Simulation summary

We ran r2SCAN meta-GGA on MoSi2(001) surface (space group No. 62) (top layer Mo, then Si) and found that its work function is 3.72 eV. Experiment gives MoSi2 (I4/mmm) a work function of 4.5 eV (approximate mid-value of reported values).
We ran r2SCAN with HSE06 band edges on Se on S's site in FePS (space group P21/c) (in the growth that favours it most) (remark: further charges may be stable) and found that its formation energy with Fermi level in mid gap is 0.51 eV.